* tetragonal HfTaNb₂Ni₄Si₈ (#107): DFT-r2SCAN (remark: doubtful: it includes the strain energy of another functional's geometry) energy of mixing from HfNbNi2Si4 and TaNbNi2Si4 in the P4mm structure 2.846 meV/atom